Calculated properties

When SrCaRuH6 in F-43m, no. 216 is calculated with r²SCAN, the formation energy is -0.70 eV atom⁻¹.
When C54 TiSi2 in Fddd (-0.8% biaxial strain in the (100) plane) is calculated with LDA, the density of states N(E) averaged over approximately EF ± 0.2 eV is 0.367 states/eV per atom.